Within PBEsol, MgZn4Se4Te in Imm2 (-3.6% biaxial strain in the (001) plane) (remark: doubtful) is found to have a hole effective mass (harmonic mean over directions) of 0.499 m0.
monoclinic Al2Mg3SiO8 in Cm (-0.5% biaxial strain in the (010) plane) was studied in PBEsol (remark: doubtful), where its hole effective mass (harmonic mean over directions) equals 3.699 m0.
Within LAK, Li2O in Pnma (at 4 GPa) is found to have a hole effective mass (harmonic mean over directions) of 1.597 m0.
Within MS2, monoclinic HfCdSiO5 in C2/c is found to have a hole effective mass (harmonic mean over directions) of 2.283 m0.
Within rVV10, triclinic C9H5N in P-1 (+3% biaxial strain in the (010) plane) (remark: doubtful: the cell may not be fully relaxed) is found to have a hole effective mass (harmonic mean over directions) of 3.071 m0.
triclinic C18H10S4 in P-1 (at 6 GPa) was studied in rVV10, where its hole effective mass (harmonic mean over directions) equals 0.591 m0.
SrSn5Te6 in C2/m was studied in r2SCAN, where its hole effective mass (harmonic mean over directions) equals 0.101 m0.
Ni2CrTaO6 in R3 was studied in r2SCAN (remark: doubtful), where its hole effective mass (harmonic mean over directions) equals 5.157 m0.
Within mBEEF, cubic CoTaSi in F-43m is found to have a hole effective mass (harmonic mean over directions) of 0.633 m0 and a total energy with respect to the Pnma structure of 56.15 meV per atom.
Ca5B3O9F in Cm was studied in r2SCAN (remark: doubtful), where its hole effective mass (harmonic mean over directions) equals 3.081 m0.
minium (lead tetroxide) was studied in r2SCAN, where its hole effective mass (harmonic mean over directions) equals 1.154 m0.
triclinic Al2InB2As5 in P1 (P1 order with 63% unlike pairs) was studied in MS-PBEl, where its hole effective mass (harmonic mean over directions) equals 0.397 m0.
Within PBEsol, Ti3Pt4Bi4 in I-42m (remark: doubtful: the gap is so narrow that the bands may be inverted) is found to have a hole effective mass (harmonic mean over directions) of 0.557 m0.
monoclinic MnCdTe2 in Cm was studied in LDA (remark: doubtful), where its hole effective mass (harmonic mean over directions) equals 0.315 m0.
Within PBEsol, tetragonal MoW3O12 in I4mm (at 9 GPa) (remark: doubtful) is found to have a hole effective mass (harmonic mean over directions) of 1.611 m0.
monoclinic Mo4ZrHfO16 in C2 (+0.5% biaxial strain in the (001) plane) was studied in vdW-DF2 (remark: doubtful), where its hole effective mass (harmonic mean over directions) equals 2.120 m0.